First-principles data

formula	space group	case	method	result
Ti₂Ru₂AsP	#174	-	PBEsol	E_form -0.89 eV/atom
SnSiGe₂	#122	-	PBEsol	effective mass of electrons 0.12 m_0
CoSbO4	I-4m2	+1.6% biaxial strain in the (100) plane	LDA	electronic DOS in a window of about ±0.2 eV centered on the Fermi energy 0.430 states/eV per atom; spin polarization near the Fermi level -55.66 %
Ta₃SiC₄	#215	+3% strain applied along the [001] axis	CHGNet 0.3.0 (machine-learned potential)	ΔE vs. the undeformed cell 2.201 meV per atom; tension-positive uniaxial stress 2.035 GPa